[RPBE] grain boundary diffusion of Si along the Σ5 (310)[001] symmetric tilt grain boundary in fcc Rh (remark: the same calculation in r2SCAN missed its lab check): energy barrier for migration along [001] of the pair formed by Si on a Rh site and a Rh vacancy = 0.75 eV, energy barrier for migration along [13̄0] of the pair formed by Si on a Rh site and a Rh vacancy = 0.86 eV